Computed values

HSE06 run on SrMgSi4 (space group P6/mmm, hexagonal) finished: DOS within ~0.2 eV of E_F = 0.351 states/eV per atom